Relaxed structures from a DFT study of the aqueous cleavage of the Si-O bond of Si(OSiH3)F2-OSiH3 (a cluster model of SiO2) by water (helped by F⁻); 3 further explicit waters

They can include metastable forms and fragments. Learned potentials proposed many of the starting structures.

An intermediate (3 F, 14 H, 6 O and 3 Si atoms, charge -1, singlet), relaxed in B3LYP-D4 in a continuum of water:
26
pbc="F F F"
F -1.022 -0.046 1.428
Si -0.881 1.271 0.352
F -1.945 2.093 1.288
O -1.426 0.314 -0.896
Si -1.625 0.62 -2.515
O 0.751 1.373 0.66
Si 1.858 2.589 0.448
O 0.781 -3.15 0.444
F -0.81 2.641 -0.684
O 0.862 -1.521 2.741
O 1.976 -0.929 -0.769
O -1.772 -2.441 -0.412
H -0.356 1.069 -3.133
H -2.685 1.629 -2.742
H -2.038 -0.665 -3.124
H 2.173 2.779 -0.987
H 1.363 3.858 1.029
H 3.085 2.164 1.161
H -0.143 -2.969 0.152
H 0.239 -0.896 2.315
H 0.846 -2.7 1.316
H 1.712 -1.055 2.747
H 1.568 -0.226 -0.234
H 1.593 -1.758 -0.399
H -2.424 -2.58 0.291
H -1.679 -1.465 -0.478
